DFT results

* α-cristobalite SiO2(101) with 4.9 OCH3 per nm², band of the O-C stretch of CH3 bonded to O (mixed with the Si-O stretch of O bonded to C and Si; skeletal bend at Si bonded to four O; 8 modes per cell), 1.6 nm² cell: r2SCAN+rVV10 (remark: such values missed their lab check in r2SCAN+rVV10) harmonic band position averaged over modes with intensities as weights 1136 cm^-1, harmonic frequency with H replaced by D 1158 cm^-1
* bare Si(100), with buckled dimers (p(2×2)), band of the antisymmetric deformation of CH3 bonded to C (mixed with the antisymmetric deformation of CH3 bonded to N; scissor of CH2 bonded to C and N; 8 modes per cell) at the reacting site after the step Hf(NEtMe)4 → Hf(NEtMe)3* + NEtMe*, 1.2 nm² cell: DFT-PBEsol (remark: the product may have lower forms) harmonic band position averaged over modes with intensities as weights 1415 cm^-1
* β-Si3N4, pair made of Si-site Mg and H in an interstitial position, charge 0, Cs symmetry, local vibrational mode: the highest of 3 found about its light atoms, mainly a stretch of N-H: DFT-r2SCAN harmonic vibrational wavenumber 3303 cm^-1, wavenumber ν̃ in the harmonic approximation for ²H on the defect's H site 2409 cm^-1, harmonic frequency ω with nitrogen-15 substituted for one nitrogen-14 atom at a distance of 1.03 Å from the defect's hydrogen 3296 cm^-1
* monoclinic HfO2, pair made of Hf-site Si and Hf-site Si, charge 0, C1 symmetry, local vibrational mode: the 2nd highest of 2, mainly a stretch of O-Si: HSE06 at r2SCAN's lattice (remark: its lab check passed, but had no case like this; may lie within the host's longitudinal optical band) harmonic vibrational wavenumber 873 cm^-1